In3GaAs2Sb2 (R3m) by r2SCAN+D3(BJ) (remark: doubtful: it includes the strain energy of another functional's geometry) → formation energy per atom -0.25 eV per atom